PBE+D3(BJ) gives monoclinic Sn4Se5S3 (Cm, No. 8) (+1% uniaxial deformation along [100], cell otherwise fixed) a calculated band gap of 0.41 eV.
DFT (PBE) predicts that wüstite (FeO) (+3.38% shear deformation between [110] and [001]) has a calculated band gap of 0.00 eV.